Computed values

## InSbF6 (C2/m, No. 12)
r²SCAN+D3(BJ)-ATM results
remark: doubtful
hole effective mass mh* harmonically averaged over directions: 1.254 m₀

## SrCaNb2N2O4 (I4mm, No. 107)
HSE06 results
hole effective mass mh* harmonically averaged over directions: 0.795 m₀
ω_max(Γ) of the simulation cell: 963.2 1/cm

## mercury magnesium selenide (HgMg3Se4) (P-43m, No. 215)
r²SCAN-L results
hole effective mass mh* harmonically averaged over directions: 0.437 m₀

## Li2CuP (F-43m)
r²SCAN+D4 results
hole effective mass mh* harmonically averaged over directions: 0.256 m₀